Simulation summary

According to r2SCAN, Au2Nb3 [I4/mmm] has a TCR at 300 K of 0.36 % per K, a resistivity ρ at T = 77 K of 4.4 μΩ cm, a resistivity of a 8 nm nanowire along the most favorable of the three axes at 300 K of 38 μΩ cm, a 300 K current-weighted mean free path of conduction electrons of 5.1 nm, a Drude scattering time τ at 300 K of 9.3 fs and a carrier thermal conductivity at 300 K according to the Wiedemann–Franz law of 26 W/m-K. At the r2SCAN level, C14 Mg2Lu shows a TCR at 300 K of 0.35 % per K, a resistivity ρ at T = 77 K of 4.7 μΩ cm, a resistivity of a 8 nm nanowire along the most favorable of the three axes at 300 K of 40 μΩ cm, a 300 K current-weighted mean free path of conduction electrons of 6.2 nm, a Drude scattering time τ at 300 K of 12 fs and a carrier thermal conductivity at 300 K according to the Wiedemann–Franz law of 29 W/m-K. According to r2SCAN, Bi2GaHf6 [P-62m] has a TCR at 300 K of 0.35 % per K, a resistivity ρ at T = 77 K of 11 μΩ cm, a resistivity of a 8 nm nanowire along the most favorable of the three axes at 300 K of 43 μΩ cm, a 300 K current-weighted mean free path of conduction electrons of 9.4 nm, a Drude scattering time τ at 300 K of 25 fs and a carrier thermal conductivity at 300 K according to the Wiedemann–Franz law of 13 W/m-K. According to r2SCAN, SnNi3 [P6_3/mmc] has a TCR at 300 K of 0.37 % per K, a resistivity ρ at T = 77 K of 1.7 μΩ cm, a resistivity of a 8 nm nanowire along the most favorable of the three axes at 300 K of 14 μΩ cm, a 300 K current-weighted mean free path of conduction electrons of 12 nm, a Drude scattering time τ at 300 K of 26 fs and a carrier thermal conductivity at 300 K according to the Wiedemann–Franz law of 64 W/m-K. At the r2SCAN level, CaPdIn2 [Cmcm] shows a TCR at 300 K of 0.35 % per K, a resistivity ρ at T = 77 K of 3.1 μΩ cm, a resistivity of a 8 nm nanowire along the most favorable of the three axes at 300 K of 26 μΩ cm, a 300 K current-weighted mean free path of conduction electrons of 11 nm, a Drude scattering time τ at 300 K of 13 fs and a carrier thermal conductivity at 300 K according to the Wiedemann–Franz law of 46 W/m-K. According to r2SCAN, Be2CaGe2 [P4/nmm] has a TCR at 300 K of 0.40 % per K, a resistivity ρ at T = 77 K of 1.5 μΩ cm, a resistivity of a 8 nm nanowire along the most favorable of the three axes at 300 K of 28 μΩ cm, a 300 K current-weighted mean free path of conduction electrons of 18 nm, a Drude scattering time τ at 300 K of 14 fs and a carrier thermal conductivity at 300 K according to the Wiedemann–Franz law of 61 W/m-K. At the PBEsol + spin-orbit coupling level, Au2PtMg3 [P4/mmm] shows a TCR at 300 K of 0.34 % per K, a resistivity ρ at T = 77 K of 1.9 μΩ cm, a resistivity of a 8 nm nanowire along the most favorable of the three axes at 300 K of 17 μΩ cm, a 300 K current-weighted mean free path of conduction electrons of 13 nm, a Drude scattering time τ at 300 K of 11 fs and a carrier thermal conductivity at 300 K according to the Wiedemann–Franz law of 85 W/m-K. According to r2SCAN, Zn4La [Cmcm] has a TCR at 300 K of 0.35 % per K, a resistivity ρ at T = 77 K of 9.3 μΩ cm, a resistivity of a 8 nm nanowire along the most favorable of the three axes at 300 K of 51 μΩ cm, a 300 K current-weighted mean free path of conduction electrons of 4.6 nm, a Drude scattering time τ at 300 K of 7.2 fs and a carrier thermal conductivity at 300 K according to the Wiedemann–Franz law of 16 W/m-K. According to PBEsol + spin-orbit coupling, NbTaC2 [P4/mmm] has a TCR at 300 K of 0.41 % per K, a resistivity ρ at T = 77 K of 2.1 μΩ cm, a resistivity of a 8 nm nanowire along the most favorable of the three axes at 300 K of 21 μΩ cm, a 300 K current-weighted mean free path of conduction electrons of 4.4 nm, a Drude scattering time τ at 300 K of 4.9 fs and a carrier thermal conductivity at 300 K according to the Wiedemann–Franz law of 44 W/m-K. According to r2SCAN, AuMg2Sr [Cmcm] has a TCR at 300 K of 0.36 % per K, a resistivity ρ at T = 77 K of 3.2 μΩ cm, a resistivity of a 8 nm nanowire along the most favorable of the three axes at 300 K of 26 μΩ cm, a 300 K current-weighted mean free path of conduction electrons of 11 nm, a Drude scattering time τ at 300 K of 15 fs and a carrier thermal conductivity at 300 K according to the Wiedemann–Franz law of 41 W/m-K. At the r2SCAN level, Ag3Sc [Pmmn] shows a TCR at 300 K of 0.35 % per K, a resistivity ρ at T = 77 K of 2.2 μΩ cm, a resistivity of a 8 nm nanowire along the most favorable of the three axes at 300 K of 23 μΩ cm, a 300 K current-weighted mean free path of conduction electrons of 12 nm, a Drude scattering time τ at 300 K of 19 fs and a carrier thermal conductivity at 300 K according to the Wiedemann–Franz law of 59 W/m-K. According to r2SCAN, InPdEr [P-62m] has a TCR at 300 K of 0.34 % per K, a resistivity ρ at T = 77 K of 10 μΩ cm, a resistivity of a 8 nm nanowire along the most favorable of the three axes at 300 K of 32 μΩ cm, a 300 K current-weighted mean free path of conduction electrons of 4.4 nm, a Drude scattering time τ at 300 K of 6.7 fs and a carrier thermal conductivity at 300 K according to the Wiedemann–Franz law of 15 W/m-K. According to PBEsol + spin-orbit coupling, La5AsTe4 [I4/mmm] has a TCR at 300 K of 0.35 % per K, a resistivity ρ at T = 77 K of 5.3 μΩ cm, a resistivity of a 8 nm nanowire along the most favorable of the three axes at 300 K of 41 μΩ cm, a 300 K current-weighted mean free path of conduction electrons of 7.1 nm, a Drude scattering time τ at 300 K of 11 fs and a carrier thermal conductivity at 300 K according to the Wiedemann–Franz law of 28 W/m-K. At the r2SCAN level, ZnPt2PdSc4 [R-3m] shows a TCR at 300 K of 0.35 % per K, a resistivity ρ at T = 77 K of 5.8 μΩ cm, a resistivity of a 8 nm nanowire along the most favorable of the three axes at 300 K of 40 μΩ cm, a 300 K current-weighted mean free path of conduction electrons of 4.6 nm, a Drude scattering time τ at 300 K of 7.8 fs and a carrier thermal conductivity at 300 K according to the Wiedemann–Franz law of 27 W/m-K. At the r2SCAN level, Cu4CaP2 [P4_2/mnm] shows a TCR at 300 K of 0.38 % per K, a resistivity ρ at T = 77 K of 2.2 μΩ cm, a resistivity of a 8 nm nanowire along the most favorable of the three axes at 300 K of 21 μΩ cm, a 300 K current-weighted mean free path of conduction electrons of 20 nm, a Drude scattering time τ at 300 K of 30 fs and a carrier thermal conductivity at 300 K according to the Wiedemann–Franz law of 43 W/m-K. At the r2SCAN level, KC8 [Fddd] shows a TCR at 300 K of 0.57 % per K, a resistivity ρ at T = 77 K of 1.3 μΩ cm, a resistivity of a 8 nm nanowire along the most favorable of the three axes at 300 K of 13 μΩ cm, a 300 K current-weighted mean free path of conduction electrons of 20 nm, a Drude scattering time τ at 300 K of 27 fs and a carrier thermal conductivity at 300 K according to the Wiedemann–Franz law of 70 W/m-K. According to r2SCAN, V3B4 [Immm] has a TCR at 300 K of 0.49 % per K, a resistivity ρ at T = 77 K of 0.37 μΩ cm, a resistivity of a 8 nm nanowire along the most favorable of the three axes at 300 K of 18 μΩ cm, a 300 K current-weighted mean free path of conduction electrons of 9.9 nm, a Drude scattering time τ at 300 K of 20 fs and a carrier thermal conductivity at 300 K according to the Wiedemann–Franz law of 72 W/m-K. At the r2SCAN level, CdPdPr [P-62m] shows a TCR at 300 K of 0.34 % per K, a resistivity ρ at T = 77 K of 11 μΩ cm, a resistivity of a 8 nm nanowire along the most favorable of the three axes at 300 K of 42 μΩ cm, a 300 K current-weighted mean free path of conduction electrons of 4.1 nm, a Drude scattering time τ at 300 K of 8.3 fs and a carrier thermal conductivity at 300 K according to the Wiedemann–Franz law of 14 W/m-K. According to r2SCAN, Ni2CaP2 [I4/mmm] has a TCR at 300 K of 0.38 % per K, a resistivity ρ at T = 77 K of 1.8 μΩ cm, a resistivity of a 8 nm nanowire along the most favorable of the three axes at 300 K of 20 μΩ cm, a 300 K current-weighted mean free path of conduction electrons of 9.9 nm, a Drude scattering time τ at 300 K of 16 fs and a carrier thermal conductivity at 300 K according to the Wiedemann–Franz law of 52 W/m-K. At the r2SCAN level, Ni2SrP4 [Fddd] shows a TCR at 300 K of 0.39 % per K, a resistivity ρ at T = 77 K of 5.6 μΩ cm, a resistivity of a 8 nm nanowire along the most favorable of the three axes at 300 K of 55 μΩ cm, a 300 K current-weighted mean free path of conduction electrons of 6.6 nm, a Drude scattering time τ at 300 K of 14 fs and a carrier thermal conductivity at 300 K according to the Wiedemann–Franz law of 17 W/m-K. At the PBEsol + spin-orbit coupling level, Au6La2Si3 [P-62m] shows a TCR at 300 K of 0.36 % per K, a resistivity ρ at T = 77 K of 12 μΩ cm, a resistivity of a 8 nm nanowire along the most favorable of the three axes at 300 K of 50 μΩ cm, a 300 K current-weighted mean free path of conduction electrons of 3.8 nm, a Drude scattering time τ at 300 K of 8.4 fs and a carrier thermal conductivity at 300 K according to the Wiedemann–Franz law of 12 W/m-K. At the r2SCAN level, La7Ni16 [I-42m] shows a TCR at 300 K of 0.35 % per K, a resistivity ρ at T = 77 K of 33 μΩ cm, a resistivity of a 8 nm nanowire along the most favorable of the three axes at 300 K of 190 μΩ cm, a 300 K current-weighted mean free path of conduction electrons of 2.4 nm, a Drude scattering time τ at 300 K of 9.2 fs and a carrier thermal conductivity at 300 K according to the Wiedemann–Franz law of 4.4 W/m-K. At the r2SCAN level, D023 HfAl3 [I4/mmm] shows a TCR at 300 K of 0.39 % per K, a resistivity ρ at T = 77 K of 1.2 μΩ cm, a resistivity of a 8 nm nanowire along the most favorable of the three axes at 300 K of 26 μΩ cm, a 300 K current-weighted mean free path of conduction electrons of 17 nm, a Drude scattering time τ at 300 K of 20 fs and a carrier thermal conductivity at 300 K according to the Wiedemann–Franz law of 66 W/m-K. According to r2SCAN, GaTi2N MAX phase has a TCR at 300 K of 0.42 % per K, a resistivity ρ at T = 77 K of 2.1 μΩ cm, a resistivity of a 8 nm nanowire along the most favorable of the three axes at 300 K of 34 μΩ cm, a 300 K current-weighted mean free path of conduction electrons of 7.7 nm, a Drude scattering time τ at 300 K of 16 fs and a carrier thermal conductivity at 300 K according to the Wiedemann–Franz law of 33 W/m-K. According to r2SCAN, α-WC has a TCR at 300 K of 0.53 % per K, a resistivity ρ at T = 77 K of 0.82 μΩ cm, a resistivity of a 8 nm nanowire along the most favorable of the three axes at 300 K of 40 μΩ cm, a 300 K current-weighted mean free path of conduction electrons of 25 nm, a Drude scattering time τ at 300 K of 39 fs and a carrier thermal conductivity at 300 K according to the Wiedemann–Franz law of 57 W/m-K. According to r2SCAN, Nb3Si2 [P4/mbm] has a TCR at 300 K of 0.38 % per K, a resistivity ρ at T = 77 K of 5.8 μΩ cm, a resistivity of a 8 nm nanowire along the most favorable of the three axes at 300 K of 49 μΩ cm, a 300 K current-weighted mean free path of conduction electrons of 3.2 nm, a Drude scattering time τ at 300 K of 6.5 fs and a carrier thermal conductivity at 300 K according to the Wiedemann–Franz law of 16 W/m-K. At the r2SCAN level, Zn5Pr [P6/mmm] shows a TCR at 300 K of 0.35 % per K, a resistivity ρ at T = 77 K of 5.9 μΩ cm, a resistivity of a 8 nm nanowire along the most favorable of the three axes at 300 K of 33 μΩ cm, a 300 K current-weighted mean free path of conduction electrons of 6.3 nm, a Drude scattering time τ at 300 K of 8.2 fs and a carrier thermal conductivity at 300 K according to the Wiedemann–Franz law of 25 W/m-K. At the PBEsol + spin-orbit coupling level, Au3Ag2 [I4/mmm] shows a TCR at 300 K of 0.34 % per K, a resistivity ρ at T = 77 K of 0.63 μΩ cm, a resistivity of a 8 nm nanowire along the most favorable of the three axes at 300 K of 14 μΩ cm, a 300 K current-weighted mean free path of conduction electrons of 35 nm, a Drude scattering time τ at 300 K of 27 fs and a carrier thermal conductivity at 300 K according to the Wiedemann–Franz law of 240 W/m-K. At the r2SCAN level, fcc ScH2 shows a TCR at 300 K of 0.44 % per K, a resistivity ρ at T = 77 K of 1.1 μΩ cm, a resistivity of a 8 nm nanowire along the most favorable of the three axes at 300 K of 24 μΩ cm, a 300 K current-weighted mean free path of conduction electrons of 8.8 nm, a Drude scattering time τ at 300 K of 14 fs and a carrier thermal conductivity at 300 K according to the Wiedemann–Franz law of 50 W/m-K. According to PBEsol + spin-orbit coupling, ThCu2Si2 [I4/mmm] has a TCR at 300 K of 0.37 % per K, a resistivity ρ at T = 77 K of 3.6 μΩ cm, a resistivity of a 8 nm nanowire along the most favorable of the three axes at 300 K of 42 μΩ cm, a 300 K current-weighted mean free path of conduction electrons of 11 nm, a Drude scattering time τ at 300 K of 17 fs and a carrier thermal conductivity at 300 K according to the Wiedemann–Franz law of 33 W/m-K. According to r2SCAN, AlSc3N [Pm-3m] has a TCR at 300 K of 0.42 % per K, a resistivity ρ at T = 77 K of 1.7 μΩ cm, a resistivity of a 8 nm nanowire along the most favorable of the three axes at 300 K of 55 μΩ cm, a 300 K current-weighted mean free path of conduction electrons of 8.8 nm, a Drude scattering time τ at 300 K of 23 fs and a carrier thermal conductivity at 300 K according to the Wiedemann–Franz law of 33 W/m-K. According to r2SCAN, ScAl3 [P63/mmc] has a TCR at 300 K of 0.39 % per K, a resistivity ρ at T = 77 K of 1.8 μΩ cm, a resistivity of a 8 nm nanowire along the most favorable of the three axes at 300 K of 31 μΩ cm, a 300 K current-weighted mean free path of conduction electrons of 8.7 nm, a Drude scattering time τ at 300 K of 12 fs and a carrier thermal conductivity at 300 K according to the Wiedemann–Franz law of 44 W/m-K.